crystal, symmetry, functional, result
SnSi3, Cm, GFN1-xTB (tight binding), Γ-point frequency of the computational cell's topmost phonon branch 458.6 cm⁻¹
hexagonal MgNiP, No. 187, HSE06, calculated VBM–CBM gap 0.00 eV